{"formula": "Ba₃Ag₃AlCd₂Ge₆", "sg": "F222", "xc": "optB88-vdW", "D(E) averaged from about 0.4 eV below to about 0.4 eV above EF [states/eV per atom]": 0.281}
{"formula": "Au₉CuNi₂", "sg": "Cmmm", "case": "in the unit cell of Au₉CuAg₂", "xc": "DFT (PBEsol)", "D(E) averaged from about 0.4 eV below to about 0.4 eV above EF [states/eV per atom]": 0.695}
{"formula": "NbPtAg₃Pd", "sg": "Pm", "case": "Amm2-ordered", "xc": "DFT (r2SCAN)", "D(E) averaged from about 0.4 eV below to about 0.4 eV above EF [states/eV per atom]": 0.544, "relative energy vs. Pm ordering [meV atom⁻¹]": -5.361}
{"formula": "W2CoIr", "sg": "Pmma", "case": "-0.75% biaxial strain in the (010) plane", "xc": "optPBE-vdW", "D(E) averaged from about 0.4 eV below to about 0.4 eV above EF [states/eV per atom]": 0.788}